DFT results

Formula & Symmetry & System & Functional & Result \\
\hline
Nb4AsP3 & Pmm2 & +1% biaxial strain in the (001) plane & DFT-LDA & density of states within about 0.2 eV of the Fermi level 0.152 states/eV per atom \\
Ni2B & I4/mcm & (100) biaxial strain, ε = +1% & DFT (PBE) & density of states within about 0.2 eV of the Fermi level 0.626 states/eV per atom; energy relative to the unstrained cell 2.036 meV/atom \\